| formula | space group | theory | remark | result |
|---|---|---|---|---|
| MnRhNiGa | Pmmm | LDA | - | density of states within about 0.2 eV of the Fermi level 0.445 states/eV per atom; mean Fermi velocity 4.008 10⁵ m/s; spin polarisation near the Fermi level 6.92 %; shear modulus (Hill average) 81.48 GPa; Young's modulus (Hill average) 216.8 GPa; largest spin moment on one atom 3.388 μB |
| LiUFe4As4 | Cmmm | PBEsol+SOC | doubtful | net magnetic moment 0.00 μB per atom |
| MnFe2Zn3 | Cmmm | PET-OMat-S (machine-learned potential) | - | lowest optical phonon at the zone centre (negative if imaginary) 148.4 cm⁻¹ |
| Pt2Al3 | P63/mmc | M06-SX | - | density of states within about 0.2 eV of the Fermi level 0.320 states/eV per atom |